DFT results

compound; case; functional; remark; total energy referenced to the polar state [meV per 5-atom cell]
1L-In2S3 (α-In2Se3 type); at +1% biaxial strain, in a form with sixfold metals and the middle anion centred (AbCaB), on the polar form's lattice; HSE06 on r²SCAN+rVV10 geometries; not checked against measurements; 175.38
1L-Ga2S3 (α-In2Se3 type); at +1% biaxial strain, in a form with sixfold metals and the middle anion moved along a lattice vector, on the polar form's lattice; DFT-PBEsol; not checked against measurements; 108.28